1. amorphous lanthanum aluminum hafnium oxide (La0.43Al0.37Hf0.2O1.6): r2SCAN+rVV10 (remark: a learned potential made the glass; this method failed its lab check; its conductivities tend to be low) AF thermal conductivity at 100 K 0.381 W/m·K, AF thermal conductivity at 150 K 0.522 W/m·K, AF thermal conductivity at 200 K 0.623 W/m·K, AF thermal conductivity at 250 K 0.695 W/m·K, AF thermal conductivity at 400 K 0.809 W/m·K, AF thermal conductivity at 500 K 0.844 W/m·K
2. a-ZrO2, beryllium incorporated on the zirconium site: hybrid DFT (HSE06) (remark: this method failed its lab check; a learned potential made the glass; the carrier often lies away from the defect) SD of the (0/-1) level above E_V over sites 0.19 eV, SD of the (-1/-2) level above E_V over sites 0.17 eV, SD of the (0/-2) level above E_V over sites 0.17 eV